DFT results

| Crystal | Symmetry | Functional | Magnetization M [μB per atom] |
|---|---|---|---|
| IrCo5 | P-62m, #189 | PBEsol | 1.33 |